Calculated properties

Compound  System  Functional  Remark  Result
Ge(001) surface with a 2×1 surface unit cell and H termination  reaction Ge2H6(g) + H* → GeH3* + GeH4(g) (exchange with a surface group; the molecule's Ge atom gives one of its own H atoms to the leaving group, and takes the surface's) at a surface Sn atom next to Ge, surface cell area 2.56 nm²  transition-state theory on r2SCAN+rVV10  not checked against measurements; a lower path may exist  log10 r (r in s⁻¹ per free site), from the gas phase at 1 Torr and 300 °C -8.3; log10 r (r in s⁻¹ per free site), from the gas phase at 1 Torr and 400 °C -6.6; log10 r (r in s⁻¹ per free site), from the gas phase at 1 Torr and 500 °C -5.3; lg(k/s⁻¹), adsorbed state → TS, at 300 °C 0.1; lg(k/s⁻¹), adsorbed state → TS, at 400 °C 2.2; lg(k/s⁻¹), adsorbed state → TS, at 500 °C 3.7
bare monoclinic ZrO₂(001) slab  etch step CH3F(g) → CH3 (on 1 O) + F (on 2 Zr) (CH3F breaking its C-F bond), 1.07 nm² supercell  transition-state theory on r2SCAN+rVV10  not checked against measurements; the surface is metastable, as it has a lower form  log₁₀ of the barrier-crossing rate (s⁻¹ per free site) from the gas phase at 250 °C and 1 Torr -2.0; log₁₀ of the barrier-crossing rate (s⁻¹ per free site) from the gas phase at 600 °C and 1 Torr -0.2; log₁₀[k(25 °C)/s⁻¹] for reaction from the adsorbed complex -8.4; log₁₀[k(250 °C)/s⁻¹] for reaction from the adsorbed complex 0.5; log₁₀[k(600 °C)/s⁻¹] for reaction from the adsorbed complex 5.3
Ge(110), with one H on each top Ge atom  etch step (*Ge)(*GeH)2Ge• + COF2(g) → (*Ge)(*GeH)2GeF + COF(g) (the dangling bond taking F from COF2), 1.36 nm² cell  transition-state theory on HSE06-D3(BJ)//r2SCAN+rVV10 with a ωB97M-V cluster correction  r2SCAN+rVV10 missed its lab check on barriers; semilocal DFT tends to lower or remove radicals' barriers  log₁₀ of the barrier-crossing rate (s⁻¹ per free site) from the gas phase at 25 °C and 1 Torr -22.8; log₁₀ of the barrier-crossing rate (s⁻¹ per free site) from the gas phase at 250 °C and 1 Torr -11.7; log₁₀ of the barrier-crossing rate (s⁻¹ per free site) from the gas phase at 600 °C and 1 Torr -5.5; log₁₀[k(25 °C)/s⁻¹] for reaction from the adsorbed complex -14.6; log₁₀[k(250 °C)/s⁻¹] for reaction from the adsorbed complex -2.8
AlSb(110) surface without adsorbates  reaction SiH4(g) → SiH3* + H* (dissociative adsorption; SiH3 goes to the Sb atom and H to the Al atom) at two bonded surface atoms (bare Al and bare Sb), surface cell area 1.61 nm²  transition-state theory on HSE06-D3(BJ)//r2SCAN+rVV10  r2SCAN+rVV10 missed its lab check on barriers  log10 r (r in s⁻¹ per free site), from the gas phase at 1 Torr and 400 °C -1.7; log10 r (r in s⁻¹ per free site), from the gas phase at 1 Torr and 550 °C -0.8; log10 r (r in s⁻¹ per free site), from the gas phase at 1 Torr and 700 °C -0.1; lg(k/s⁻¹), adsorbed state → TS, at 400 °C 4.0; lg(k/s⁻¹), adsorbed state → TS, at 550 °C 5.5; lg(k/s⁻¹), adsorbed state → TS, at 700 °C 6.5
(0001) surface of β-Si₃N₄ terminated by NH₂ (6.0 nm⁻²) and NH (6.0 nm⁻²)  etch step (*N)2SiF2 + PF3(g) → (*N)SiF3 + *N(PF2) (PF3 breaking the Si-N back bond; once the site has reacted with 1 HF; the site also has a dative bond to *NH2), 1.50 nm² supercell  transition-state theory on HSE06-D3(BJ)//r2SCAN+rVV10  r2SCAN+rVV10 missed its lab check on barriers; other bonds change too  log₁₀ of the barrier-crossing rate (s⁻¹ per free site) from the gas phase at 25 °C and 1 Torr -33.0; log₁₀ of the barrier-crossing rate (s⁻¹ per free site) from the gas phase at 250 °C and 1 Torr -18.6; log₁₀ of the barrier-crossing rate (s⁻¹ per free site) from the gas phase at 600 °C and 1 Torr -10.7; log₁₀[k(25 °C)/s⁻¹] for reaction from the adsorbed complex -28.5; log₁₀[k(250 °C)/s⁻¹] for reaction from the adsorbed complex -11.5; log₁₀[k(600 °C)/s⁻¹] for reaction from the adsorbed complex -2.5
α-cristobalite SiO2(101) with 4.9 single silanols per nm²  reaction O-GaCl2* + H2O → O-GaCl(OH)* + HCl (co-reactant's ligand exchange; following O-H* + GaCl3 → O-GaCl2* + HCl; the grafted Ga is bonded to one O and one OH of the surface), 1.63 nm² cell  transition-state theory on HSE06-D3(BJ)//r2SCAN+rVV10  r2SCAN+rVV10 missed its lab check on barriers; a higher saddle may lie on the way  log10 of the barrier-crossing rate in s⁻¹ per vacant site from the gas phase at 200 °C and 1 Torr -4.0; log10 of the barrier-crossing rate in s⁻¹ per vacant site from the gas phase at 300 °C and 1 Torr -3.0; log10 of the barrier-crossing rate in s⁻¹ per vacant site from the gas phase at 400 °C and 1 Torr -2.3; log10(k_f/s⁻¹) at 100 °C starting from the adsorbed pre-reaction complex -6.3; log10(k_f/s⁻¹) at 200 °C starting from the adsorbed pre-reaction complex -2.3; log10(k_f/s⁻¹) at 300 °C starting from the adsorbed pre-reaction complex 0.3
α-Al₂O₃(0001) hydroxylated to 15.3 bridging OH/nm²  reaction O-H* + Si3H8 → O-SiH2(SiH3)* + SiH4 (first ligand exchange), 1.37 nm² surface cell  transition-state theory on RPBE//r2SCAN+rVV10  r2SCAN+rVV10 missed its lab check on barriers  log10 of the barrier-crossing rate in s⁻¹ per vacant site from the gas phase at 100 °C and 1 Torr -31.4; log10 of the barrier-crossing rate in s⁻¹ per vacant site from the gas phase at 200 °C and 1 Torr -24.8; log10 of the barrier-crossing rate in s⁻¹ per vacant site from the gas phase at 300 °C and 1 Torr -20.5; log10 of the barrier-crossing rate in s⁻¹ per vacant site from the gas phase at 400 °C and 1 Torr -17.4
GaSb(110) surface without adsorbates  reaction AsH3(g) → AsH2* + H* (dissociative adsorption; AsH2 goes to the Ga atom and H to the Sb atom) at two bonded surface atoms (bare Ga and bare Sb), surface cell area 1.58 nm²  transition-state theory on RPBE//r2SCAN+rVV10  r2SCAN+rVV10 missed its lab check on barriers  log10 r (r in s⁻¹ per free site), from the gas phase at 1 Torr and 400 °C -4.5; log10 r (r in s⁻¹ per free site), from the gas phase at 1 Torr and 550 °C -3.1; log10 r (r in s⁻¹ per free site), from the gas phase at 1 Torr and 700 °C -2.1
InF3(01-12)  ligand transfer F* + HBr → Br* + HF, which hands Br to a top In atom (originally bonded to 6 F), 1.17 nm² cell  transition-state theory on rev-vdW-DF2//r2SCAN+rVV10  r2SCAN+rVV10 missed its lab check on barriers  log10 r (r in s⁻¹ per free site) from the gas phase at 1 Torr, 250 °C 4.7; log10 r (r in s⁻¹ per free site) from the gas phase at 1 Torr, 350 °C 4.4; log10 of the rate coefficient in s⁻¹ for crossing the activation barrier from the adsorbed state, 150 °C 11.5; log10 of the rate coefficient in s⁻¹ for crossing the activation barrier from the adsorbed state, 250 °C 11.7; log10 of the rate coefficient in s⁻¹ for crossing the activation barrier from the adsorbed state, 350 °C 11.8
HfF₄(100)  ligand transfer F* + SiCl4 → Cl* + SiFCl3, which hands Cl to a top Hf atom (originally bonded to 6 F; already with 2 Cl in place of as many F), surface unit cell of 1.52 nm²  transition-state theory on r2SCAN+rVV10  this method missed its lab check on barriers  log10 r (r in s⁻¹ per free site) from the gas phase at 1 Torr, 150 °C -11.5; log10 r (r in s⁻¹ per free site) from the gas phase at 1 Torr, 250 °C -9.3; log10 r (r in s⁻¹ per free site) from the gas phase at 1 Torr, 350 °C -7.7; log10 of the rate coefficient in s⁻¹ for crossing the activation barrier from the adsorbed state, 150 °C -4.4; log10 of the rate coefficient in s⁻¹ for crossing the activation barrier from the adsorbed state, 250 °C -1.5; log10 of the rate coefficient in s⁻¹ for crossing the activation barrier from the adsorbed state, 350 °C 0.5
F-Si(100) surface (2×1, 1 F on each dimer atom)  etch step Cl2(g) → Cl (on a further Si and a further Si) + Cl (on the site's own Si), with the surface's Si-Si parted (the first reaction of Cl2 near the Si-Si back bond of (*Si)2SiF2; once the site has reacted with 1 F2), 1.18 nm² supercell  transition-state theory on HSE06-D3(BJ)//r2SCAN+rVV10  r2SCAN+rVV10 missed its lab check on barriers; a lower path may exist; another bond may react more easily  log₁₀ of the barrier-crossing rate (s⁻¹ per free site) from the gas phase at 25 °C and 1 Torr -4.9; log₁₀ of the barrier-crossing rate (s⁻¹ per free site) from the gas phase at 250 °C and 1 Torr -1.9; log₁₀ of the barrier-crossing rate (s⁻¹ per free site) from the gas phase at 600 °C and 1 Torr -0.2; log₁₀[k(25 °C)/s⁻¹] for reaction from the adsorbed complex 1.8; log₁₀[k(250 °C)/s⁻¹] for reaction from the adsorbed complex 6.0
hydroxylated m-HfO₂(1̄11) with 2.3 terminal and 2.3 bridging OH per nm²  reaction O-H* + SnBr4 → O-SnBr3* + HBr (first ligand exchange), 1.31 nm² surface cell  transition-state theory on rev-vdW-DF2//r2SCAN+rVV10  r2SCAN+rVV10 missed its lab check on barriers; a lower path may exist; the products lie above the transition state  log10 of the barrier-crossing rate in s⁻¹ per vacant site from the gas phase at 300 °C and 1 Torr 3.2; log10 of the barrier-crossing rate in s⁻¹ per vacant site from the gas phase at 400 °C and 1 Torr 2.8; lg k, k in s⁻¹, for barrier crossing from an intermediate at 100 °C 0.5; lg k, k in s⁻¹, for barrier crossing from an intermediate at 200 °C 3.1; lg k, k in s⁻¹, for barrier crossing from an intermediate at 300 °C 4.9; lg k, k in s⁻¹, for barrier crossing from an intermediate at 400 °C 6.1
non-crystalline InGaZnO₄ bearing 6.9 surface OH groups per nm²  reaction OH* + EtSH → SEt* + H2O (surface group's replacement), 1.16 nm² surface cell  transition-state theory on rev-vdW-DF2//r2SCAN+rVV10  not checked against measurements; one patch of a glass that a learned potential made  log10 of the barrier-crossing rate in s⁻¹ per vacant site from the gas phase at 200 °C and 1 Torr 4.5; log10 of the barrier-crossing rate in s⁻¹ per vacant site from the gas phase at 300 °C and 1 Torr 3.8; log10 of the barrier-crossing rate in s⁻¹ per vacant site from the gas phase at 400 °C and 1 Torr 3.3; log10(k_f/s⁻¹) at 100 °C starting from the adsorbed pre-reaction complex 9.7; log10(k_f/s⁻¹) at 200 °C starting from the adsorbed pre-reaction complex 10.2; log10(k_f/s⁻¹) at 300 °C starting from the adsorbed pre-reaction complex 10.6
hydroxylated (001) surface of anatase TiO₂, bearing 4.7 terminal OH groups per square nanometre  reaction O-H* + Si2Cl6 → O-Si(SiCl3)Cl2* + HCl (first ligand exchange; SiCl3 = trichlorosilyl), surface cell area 1.28 nm²  transition-state theory on RPBE//r2SCAN+rVV10  r2SCAN+rVV10 missed its lab check on barriers; other bonds change too; the saddle may be that of another motion; this method's largest rise lies between other states  log10 r (r in s⁻¹ per free site), from the gas phase at 1 Torr and 100 °C -13.7; log10 r (r in s⁻¹ per free site), from the gas phase at 1 Torr and 200 °C -10.9; log10 r (r in s⁻¹ per free site), from the gas phase at 1 Torr and 300 °C -9.0; log10 r (r in s⁻¹ per free site), from the gas phase at 1 Torr and 400 °C -7.7
3C-SiC(001)-2×1 with the rest of the surface covered by H  reaction SiHCl3(g) → SiHCl2* + Cl* (dissociative adsorption) at the two atoms of one dimer (bare Si and bare Si), surface cell area 1.52 nm²  transition-state theory on HSE06-D3(BJ)//r2SCAN+rVV10  r2SCAN+rVV10 missed its lab check on barriers  log10 r (r in s⁻¹ per free site), from the gas phase at 1 Torr and 1100 °C 3.7; log10 r (r in s⁻¹ per free site), from the gas phase at 1 Torr and 1350 °C 3.4; log10 r (r in s⁻¹ per free site), from the gas phase at 1 Torr and 1600 °C 3.2
zinc-blende ZnS(110) covered with one H₂S per outermost Zn, of which one third are split into SH and H  reaction S-H* + Si2Cl6 → S-Si(SiCl3)Cl2* + HCl (first ligand exchange; SiCl3 = trichlorosilyl), surface cell area 1.22 nm²  transition-state theory on rev-vdW-DF2//r2SCAN+rVV10  r2SCAN+rVV10 missed its lab check on barriers; the reference surface relaxed to a lower form  log10 r (r in s⁻¹ per free site), from the gas phase at 1 Torr and 100 °C -4.0; log10 r (r in s⁻¹ per free site), from the gas phase at 1 Torr and 200 °C -3.3; log10 r (r in s⁻¹ per free site), from the gas phase at 1 Torr and 300 °C -2.9; log10 r (r in s⁻¹ per free site), from the gas phase at 1 Torr and 400 °C -2.5; lg(k/s⁻¹), adsorbed state → TS, at 100 °C 3.4; lg(k/s⁻¹), adsorbed state → TS, at 200 °C 5.1
CoCl₂(101̄4)  ligand transfer Cl* + CF3COOH → CF3COO* + HCl, which hands CF3COO to a top Co atom (originally bonded to 5 Cl), surface unit cell of 1.49 nm²  transition-state theory on r2SCAN+rVV10  this method missed its lab check on barriers; a lower path may exist; the products lie above the transition state  log10 r (r in s⁻¹ per free site) from the gas phase at 1 Torr, 150 °C 0.5; log10 r (r in s⁻¹ per free site) from the gas phase at 1 Torr, 250 °C 0.3; log10 r (r in s⁻¹ per free site) from the gas phase at 1 Torr, 350 °C 0.3; log10 of the rate coefficient in s⁻¹ for crossing the activation barrier from the adsorbed state, 150 °C 3.5; log10 of the rate coefficient in s⁻¹ for crossing the activation barrier from the adsorbed state, 250 °C 5.2; log10 of the rate coefficient in s⁻¹ for crossing the activation barrier from the adsorbed state, 350 °C 6.4
β-ZrF₄(100) plus one ZrF₄ formula unit  ligand transfer F* + AlCl(CH3)2 → CH3* + AlFCl(CH3), which hands CH3 to the added Zr atom (originally bonded to 6 F), surface unit cell of 1.54 nm²  transition-state theory on HSE06-D3(BJ)//r2SCAN+rVV10  r2SCAN+rVV10 missed its lab check on barriers; a higher saddle may lie on the way; a lower path may exist; a surface atom is also pulled from its site; the products lie above the transition state  log10 r (r in s⁻¹ per free site) from the gas phase at 1 Torr, 350 °C 1.0; log10 of the rate coefficient in s⁻¹ for crossing the activation barrier from the adsorbed state, 150 °C -2.1; log10 of the rate coefficient in s⁻¹ for crossing the activation barrier from the adsorbed state, 250 °C 0.4; log10 of the rate coefficient in s⁻¹ for crossing the activation barrier from the adsorbed state, 350 °C 2.1
YF₃(010)  ligand transfer F* + Si(CH3)4 → CH3* + SiF(CH3)3, which hands CH3 to a top Y atom (originally bonded to 8 F), surface unit cell of 1.66 nm²  transition-state theory on HSE06-D3(BJ)//r2SCAN+rVV10  r2SCAN+rVV10 missed its lab check on barriers  log10 r (r in s⁻¹ per free site) from the gas phase at 1 Torr, 150 °C -21.9; log10 r (r in s⁻¹ per free site) from the gas phase at 1 Torr, 250 °C -17.6; log10 r (r in s⁻¹ per free site) from the gas phase at 1 Torr, 350 °C -14.7; log10 of the rate coefficient in s⁻¹ for crossing the activation barrier from the adsorbed state, 150 °C -15.9; log10 of the rate coefficient in s⁻¹ for crossing the activation barrier from the adsorbed state, 250 °C -10.7; log10 of the rate coefficient in s⁻¹ for crossing the activation barrier from the adsorbed state, 350 °C -7.2
bare GaN(10-10)  etch step CCl4(g) → CCl3 (on 2 Ga) + Cl (on 1 Ga), where the CCl3 is held only through its Cl, with no bond from its C to the surface (CCl4 breaking its C-Cl bond), 0.99 nm² cell  transition-state theory on r2SCAN+rVV10  not checked against measurements; a structure isn't fully relaxed; the path was followed in a higher electronic state  log₁₀ of the barrier-crossing rate (s⁻¹ per free site) from the gas phase at 600 °C and 1 Torr 4.2; log₁₀[k(25 °C)/s⁻¹] for reaction from the adsorbed complex 6.1; log₁₀[k(250 °C)/s⁻¹] for reaction from the adsorbed complex 9.0; log₁₀[k(600 °C)/s⁻¹] for reaction from the adsorbed complex 10.5
InAs(110) surface without adsorbates  reaction H2Se(g) → SeH* + H* (dissociative adsorption; SeH goes to the In atom and H to the As atom) at two bonded surface atoms (bare In and bare As), surface cell area 1.57 nm²  transition-state theory on HSE06-D3(BJ)//r2SCAN+rVV10  r2SCAN+rVV10 missed its lab check on barriers  log10 r (r in s⁻¹ per free site), from the gas phase at 1 Torr and 400 °C 3.2; log10 r (r in s⁻¹ per free site), from the gas phase at 1 Torr and 550 °C 3.1; log10 r (r in s⁻¹ per free site), from the gas phase at 1 Torr and 700 °C 3.0; lg(k/s⁻¹), adsorbed state → TS, at 400 °C 7.0; lg(k/s⁻¹), adsorbed state → TS, at 550 °C 8.1; lg(k/s⁻¹), adsorbed state → TS, at 700 °C 8.8
LiF(100)  ligand transfer F* + BCl3 → Cl* + BFCl2, which hands Cl to a top Li atom (originally bonded to 5 F), 1.18 nm² cell  transition-state theory on RPBE//r2SCAN+rVV10  r2SCAN+rVV10 missed its lab check on barriers; a lower path may exist; the saddle may be that of another motion; this method's largest rise lies between other states  log10 r (r in s⁻¹ per free site) from the gas phase at 1 Torr, 150 °C -3.7; log10 r (r in s⁻¹ per free site) from the gas phase at 1 Torr, 250 °C -2.8; log10 r (r in s⁻¹ per free site) from the gas phase at 1 Torr, 350 °C -2.1
hydroxylated hexagonal La2O3(0001), with 10.0 OH per nm²  reaction O-Ta(NMe2)4* + H2O → O-Ta(NMe2)3(OH)* + HNMe2 (co-reactant's ligand exchange; following O-H* + Ta(NMe2)5 → O-Ta(NMe2)4* + HNMe2; the grafted Ta is bonded to one O of the surface), 1.20 nm² cell  transition-state theory on r2SCAN+rVV10  this method missed its lab check on barriers; a higher saddle may lie on the way; the barrier may be largely the molecule's release from another site  log10 r (r in s⁻¹ per free site), from the gas phase at 1 Torr and 200 °C 3.0; log10 r (r in s⁻¹ per free site), from the gas phase at 1 Torr and 300 °C 2.8; log10 r (r in s⁻¹ per free site), from the gas phase at 1 Torr and 400 °C 2.8; lg(k/s⁻¹), adsorbed state → TS, at 100 °C 2.3; lg(k/s⁻¹), adsorbed state → TS, at 200 °C 4.6; lg(k/s⁻¹), adsorbed state → TS, at 300 °C 6.0
clean GaAs (111)A substrate with the (2×2) surface structure  reaction H2O(g) → OH* + H* (dissociative adsorption; OH goes to the Ga atom and H to the As atom) at two bonded surface atoms (bare Ga and bare As), surface cell area 1.66 nm²  transition-state theory on HSE06-D3(BJ)//r2SCAN+rVV10  r2SCAN+rVV10 missed its lab check on barriers  log10 r (r in s⁻¹ per free site), from the gas phase at 1 Torr and 400 °C -3.6; log10 r (r in s⁻¹ per free site), from the gas phase at 1 Torr and 550 °C -2.4; log10 r (r in s⁻¹ per free site), from the gas phase at 1 Torr and 700 °C -1.6; lg(k/s⁻¹), adsorbed state → TS, at 400 °C 3.0; lg(k/s⁻¹), adsorbed state → TS, at 550 °C 4.7; lg(k/s⁻¹), adsorbed state → TS, at 700 °C 5.8
Si₀.₅Ge₀.₅(100)-2×1 with one Cl saturating the dangling bond of each dimer atom  etch step H(g) → H (on the site's neighbour Ge), with the surface's Si-Ge parted (the first reaction of H• near the Si-Ge back bond of (*Ge)2SiCl2; once the site has reacted with 1 Cl2), near the site: one Ge that starts bonded to Si at 2.37, Si at 2.39, Si at 2.42 and Ge at 2.47 Å, 1.22 nm² cell  transition-state theory on HSE06-D3(BJ)//r2SCAN+rVV10  this method missed its lab check on barriers; another bond may react more easily; includes the strain of a crowded layer; one random arrangement of the alloy; semilocal DFT tends to lower or remove radicals' barriers; the saddle may be that of another motion  log₁₀ of the barrier-crossing rate (s⁻¹ per free site) from the gas phase at 25 °C and 1 Torr 3.8; log₁₀ of the barrier-crossing rate (s⁻¹ per free site) from the gas phase at 250 °C and 1 Torr 4.4; log₁₀ of the barrier-crossing rate (s⁻¹ per free site) from the gas phase at 600 °C and 1 Torr 4.8
clean Re(0001)  etch step CH3F(g) → CH3 (on 3 Re) + F (on 3 Re) (CH3F breaking its C-F bond), surface unit cell of 1.05 nm²  transition-state theory on r2SCAN+rVV10  not checked against measurements  log10 r (r in s⁻¹ per free site) from the gas phase at 1 Torr, 25 °C -8.9; log10 r (r in s⁻¹ per free site) from the gas phase at 1 Torr, 250 °C -3.4; log10 r (r in s⁻¹ per free site) from the gas phase at 1 Torr, 600 °C -0.2; log10 of the rate coefficient in s⁻¹ for crossing the activation barrier from the adsorbed state, 25 °C -4.9; log10 of the rate coefficient in s⁻¹ for crossing the activation barrier from the adsorbed state, 250 °C 3.1; log10 of the rate coefficient in s⁻¹ for crossing the activation barrier from the adsorbed state, 600 °C 7.5
dimer-reconstructed diamond(100)-(2×1) capped with one F per dimer atom  etch step (*C)2(*CF)CF + HF(g) → (*C)(*CF)CF2 + *CH (HF breaking the C-C back bond), 1.01 nm² supercell  transition-state theory on HSE06-D3(BJ)//r2SCAN+rVV10 with a CCSD(T) cluster correction  r2SCAN+rVV10 missed its lab check on barriers  log₁₀ of the barrier-crossing rate (s⁻¹ per free site) from the gas phase at 25 °C and 1 Torr -123.5; log₁₀ of the barrier-crossing rate (s⁻¹ per free site) from the gas phase at 250 °C and 1 Torr -69.4; log₁₀ of the barrier-crossing rate (s⁻¹ per free site) from the gas phase at 600 °C and 1 Torr -40.6
surface site with coordination number 5 on α-AlF₃(011̄2)  ligand transfer F* + SiBr4 → Br* + SiFBr3, which hands Br to a top Al atom (originally bonded to 5 F), surface unit cell of 1.92 nm²  transition-state theory on rev-vdW-DF2//r2SCAN+rVV10  r2SCAN+rVV10 missed its lab check on barriers; the products lie above the transition state  log10 r (r in s⁻¹ per free site) from the gas phase at 1 Torr, 150 °C 1.2; log10 r (r in s⁻¹ per free site) from the gas phase at 1 Torr, 250 °C 0.9; log10 r (r in s⁻¹ per free site) from the gas phase at 1 Torr, 350 °C 0.8; log10 of the rate coefficient in s⁻¹ for crossing the activation barrier from the adsorbed state, 150 °C 9.4; log10 of the rate coefficient in s⁻¹ for crossing the activation barrier from the adsorbed state, 250 °C 10.0; log10 of the rate coefficient in s⁻¹ for crossing the activation barrier from the adsorbed state, 350 °C 10.4
bare (110)-oriented rutile SnO₂ surface  etch step *SnF + HF(g) → *SnF-F + H (on 1 O) (HF splitting its H-F bond; once the site has reacted with 1 HF), 1.29 nm² supercell  transition-state theory on r2SCAN+rVV10  not checked against measurements; a barrierless path may exist; a higher saddle may lie on the way; sensitive to the slab's thickness  log₁₀ of the barrier-crossing rate (s⁻¹ per free site) from the gas phase at 600 °C and 1 Torr 4.0; log₁₀[k(25 °C)/s⁻¹] for reaction from the adsorbed complex -1.8; log₁₀[k(250 °C)/s⁻¹] for reaction from the adsorbed complex 4.5; log₁₀[k(600 °C)/s⁻¹] for reaction from the adsorbed complex 7.9
adsorbate-free wurtzite-type ZnO(101̄0)  etch step CH2F2(g) → CH2F (on 1 O and 1 Zn) + F (on 1 Zn), with the surface's Zn-O formed, and Zn-O parted (CH2F2 breaking its C-F bond), 1.34 nm² supercell  transition-state theory on r2SCAN+rVV10  not checked against measurements  log₁₀ of the barrier-crossing rate (s⁻¹ per free site) from the gas phase at 250 °C and 1 Torr -5.9; log₁₀ of the barrier-crossing rate (s⁻¹ per free site) from the gas phase at 600 °C and 1 Torr -2.5; log₁₀[k(25 °C)/s⁻¹] for reaction from the adsorbed complex -11.9; log₁₀[k(250 °C)/s⁻¹] for reaction from the adsorbed complex -1.3; log₁₀[k(600 °C)/s⁻¹] for reaction from the adsorbed complex 4.4